Computed values

- NaRuAs in #129: r²SCAN mass density 5.80 g/cm3, E_compound − E_competing phases -71 meV/atom, cohesive energy (E_coh) 3.92 eV/atom, N(EF) 0.26 per eV per atom
- Ac4N7 in #2: r²SCAN mass density 8.88 g/cm3, cohesive energy (E_coh) 5.35 eV/atom, N(EF) 0.309 per eV per atom
- VNi8 in #139: GGA-PBEsol mass density 9.14 g/cm3, E_compound − E_competing phases -13 meV/atom, N(EF) 1.28 per eV per atom
- Y4BeBr5 in #12: r2SCAN+rVV10 mass density 4.57 g/cm3, E_compound − E_competing phases 5 meV/atom, cohesive energy (E_coh) 4.35 eV/atom, N(EF) 0.29 per eV per atom
- RaCa6O(PO4)4 in #166: r²SCAN mass density 3.90 g/cm3, cohesive energy (E_coh) 5.85 eV/atom
- lanthanum in #164, spin-restricted: r²SCAN mass density 6.11 g/cm3, cohesive energy (E_coh) 3.89 eV/atom, N(EF) 1.414 per eV per atom [measured: La (P63/mmc): cohesive energy 431 kJ/mol (atomisation enthalpy); La (hcp, P63/mmc): density 6.17 g/cm³]
- TiTaC2 in #123: r²SCAN mass density 9.85 g/cm3, E_compound − E_competing phases -1 meV/atom, cohesive energy (E_coh) 7.87 eV/atom, N(EF) 0.29 per eV per atom
- Ge3As2P in #12: r2SCAN+rVV10 mass density 4.83 g/cm3, E_compound − E_competing phases 1 meV/atom, cohesive energy (E_coh) 3.68 eV/atom
- ZrTi4N6 in #12: r²SCAN mass density 5.20 g/cm3, E_compound − E_competing phases 84 meV/atom, cohesive energy (E_coh) 6.58 eV/atom, N(EF) 0.31 per eV per atom
- Cs3(CO3)Cl in R-3c: r2SCAN+rVV10 mass density 4.00 g/cm3, E_compound − E_competing phases 60 meV/atom, cohesive energy (E_coh) 4.45 eV/atom
- Ba5Y8Mn4O21 in I4/m: r2SCAN+U mass density 5.86 g/cm3, E_compound − E_competing phases -1 meV/atom
- LaY35Mo6O72 in #1: r²SCAN mass density 5.35 g/cm3, E_compound − E_competing phases 4 meV/atom, cohesive energy (E_coh) 6.94 eV/atom
- VZnAl2 in P4/mmm: r²SCAN mass density 4.90 g/cm3, E_compound − E_competing phases 44 meV/atom, cohesive energy (E_coh) 3.55 eV/atom, N(EF) 0.34 per eV per atom
- Gd2TeO6 in #19: r²SCAN mass density 7.26 g/cm3, E_compound − E_competing phases -129 meV/atom, cohesive energy (E_coh) 5.76 eV/atom
- LaPt2Ge2 in P4/nmm: r2SCAN+rVV10 mass density 11.64 g/cm3, E_compound − E_competing phases 11 meV/atom, cohesive energy (E_coh) 5.95 eV/atom, N(EF) 0.53 per eV per atom
- Co6Sn2B in #225: r²SCAN mass density 9.38 g/cm3, E_compound − E_competing phases 153 meV/atom, cohesive energy (E_coh) 4.47 eV/atom, N(EF) 0.61 per eV per atom
- Sr5CaNb36O96 in #5: r²SCAN mass density 4.99 g/cm3, E_compound − E_competing phases 17 meV/atom, cohesive energy (E_coh) 6.70 eV/atom
- SrCa7Zr12O32 in #8: r²SCAN mass density 4.37 g/cm3, E_compound − E_competing phases 62 meV/atom, cohesive energy (E_coh) 6.94 eV/atom
- AgIn2SbTe2 in Cm: r²SCAN mass density 5.71 g/cm3, E_compound − E_competing phases 19 meV/atom, cohesive energy (E_coh) 2.77 eV/atom
- Na2Al2O(BO3)2 in #163: r²SCAN mass density 2.53 g/cm3, E_compound − E_competing phases 12 meV/atom, cohesive energy (E_coh) 5.97 eV/atom [measured: density 2.532 g/cm³ (trigonal, powder, calculated from X-ray cell, X-ray Rietveld refinement)]
- La2PtCu3 in #69: r²SCAN mass density 8.71 g/cm3, E_compound − E_competing phases 26 meV/atom, cohesive energy (E_coh) 4.71 eV/atom, N(EF) 0.78 per eV per atom
- AgZnGaSe3 in C2221: r²SCAN mass density 5.51 g/cm3, E_compound − E_competing phases 13 meV/atom, cohesive energy (E_coh) 3.09 eV/atom
- SmCoB in P4/nmm: r²SCAN mass density 7.34 g/cm3, E_compound − E_competing phases -11 meV/atom, N(EF) 0.60 per eV per atom
- LaHfPd6 in P4/mmm: r²SCAN mass density 11.59 g/cm3, E_compound − E_competing phases 5 meV/atom, cohesive energy (E_coh) 5.21 eV/atom, N(EF) 0.19 per eV per atom
- ScZr3 in #194, spin-restricted: r2SCAN+rVV10 mass density 5.67 g/cm3, cohesive energy (E_coh) 5.55 eV/atom, N(EF) 0.696 per eV per atom
- Nb2BeGe in #11: r²SCAN mass density 7.55 g/cm3, E_compound − E_competing phases -42 meV/atom, cohesive energy (E_coh) 5.64 eV/atom, N(EF) 0.22 per eV per atom
- PbSi3 in #115: r²SCAN mass density 4.97 g/cm3, E_compound − E_competing phases 286 meV/atom, cohesive energy (E_coh) 3.92 eV/atom, N(EF) 0.04 per eV per atom
- AlSiTe in #166: r²SCAN mass density 3.61 g/cm3, E_compound − E_competing phases 1 meV/atom, cohesive energy (E_coh) 3.82 eV/atom
- Sc4Se3S2 in #12: r²SCAN mass density 4.12 g/cm3, E_compound − E_competing phases 37 meV/atom, cohesive energy (E_coh) 5.31 eV/atom, N(EF) 0.42 per eV per atom
- ZrTi3 in P63/mmc: GGA-PBEsol mass density 5.36 g/cm3, E_compound − E_competing phases 38 meV/atom, N(EF) 1.16 per eV per atom
- Y2O2Se in P-3m1: r²SCAN mass density 5.54 g/cm3, E_compound − E_competing phases -87 meV/atom, cohesive energy (E_coh) 6.71 eV/atom
- ZnBeGe2N4 in #7: r²SCAN mass density 5.59 g/cm3, E_compound − E_competing phases 23 meV/atom, cohesive energy (E_coh) 4.55 eV/atom